Computed values

* hexagonal BeO (112̄0) contacted by hexagonal La (0001): r²SCAN+rVV10 with HSE06 band edges (remark: this method failed a lab check: a barrier's change between two metals on one substrate) electron barrier height 4.02 eV, hole barrier height 5.58 eV
* Au (110)/1L SnSe contact: r²SCAN+rVV10 work of adhesion W_adh for rigid separation 1.08 J m⁻², interfacial separation d_int 2.54 Å, WF of the contact 4.97 eV, vacuum level shift on adding the 2D layer -0.780 eV
* Cd₀.₆₂₅Zn₀.₃₇₅Se/Zn₀.₅₆₂₅Cd₀.₄₃₇₅S₀.₄₃₇₅Se₀.₅₆₂₅ heterostructure, coherently strained to (001)-oriented InP: HSE06 + spin-orbit coupling CBO (Zn0.5625Cd0.4375S0.4375Se0.5625 − Cd0.625Zn0.375Se) 0.202 eV, VBO (Cd0.625Zn0.375Se − Zn0.5625Cd0.4375S0.4375Se0.5625) 0.148 eV, calculated E_g(Cd0.625Zn0.375Se) 1.62 eV, calculated E_g(Zn₀.₅₆₂₅Cd₀.₄₃₇₅S₀.₄₃₇₅Se₀.₅₆₂₅) 1.97 eV
* Ga₀.₁₈₇₅Al₀.₈₁₂₅N/Ga₀.₇₅Al₀.₂₅N heterostructure, coherently strained to (0001)-oriented AlN: HSE06 + spin-orbit coupling CBO (Ga0.75Al0.25N − Ga0.1875Al0.8125N) -0.767 eV, calculated E_g(Ga0.1875Al0.8125N) 5.18 eV, calculated E_g(Ga0.75Al0.25N) 3.86 eV
* TaN (101̄0) [P6̄2m]/hexagonal Si₃N₄ (101̄0) interface: r²SCAN+rVV10 shortest interfacial contact distance 1.67 Å, interfacial dipole -1.31 eV
* Nb₉Zn₃Ga₂C₄ (P6̄m2, no. 187): r²SCAN G-modulus 95 GPa, Young's modulus 240 GPa
* trigonal Li₂ZrF₆ (101̄0)/hexagonal AlN (101̄0) interface: r²SCAN+rVV10 work of separation per unit area 1.29 J m⁻², shortest interfacial contact distance 1.90 Å, interfacial dipole -2.02 eV
* cubic Si (111) on top of cubic C (111): r²SCAN+rVV10 with HSE06 band edges VBO (Si − C) 0.936 eV, CBO (Si − C) -3.25 eV [measured: C on Si: Schottky barrier for holes 0.45 eV (298 K, mechanically exfoliated graphene contact, p-type Si, approximate), Schottky barrier for electrons 0.52 eV (single crystal, graphene contact on flat n-type Si, zero bias, ideality factor 3.9, interfacial insulating layer likely, Richardson plot)]
* P63/mmc Mg(0001) on Fm-3m K2Te(111): r²SCAN+rVV10 (remark: this method failed a lab check: work of separation) work of separation per unit area 0.237 J m⁻²
* MoO₃/PdSe₂ bilayer: r²SCAN+rVV10 with HSE06 band edges (remark: unreliable, as it has next to no gap; this method failed a lab check: barrier for holes) VBO (PdSe₂ − MoO₃) 2.26 eV
* Sc₃P (Cmcm, no. 63): PBEsol theoretical density 3.47 g/cm³, formation energy ΔE_cp relative to the most competing phases -4 meV/atom, density of states at the Fermi level 1.15 per eV per atom
* PdInSn (010) (Fmmm, no. 69): r²SCAN E_surf 0.66 J m⁻²
* Hf₂B₂C (R3̄m, no. 166): r²SCAN bulk modulus K 247 GPa
* tetragonal Hf₂Si (101)/orthorhombic MgGeN₂ (010) interface, lattice match 2: r²SCAN+rVV10 shortest interfacial contact distance 1.83 Å, interfacial dipole 0.0276 eV
* hexagonal Hf (0001)/bcc Ta (110) interface: r²SCAN+rVV10 work of separation per unit area 4.35 J m⁻², shortest interfacial contact distance 2.73 Å, contact potential across the interface -0.446 eV
* Yb–SiGe (110) interface: r²SCAN with HSE06 band edges electron barrier height 0.688 eV, hole barrier height 0.346 eV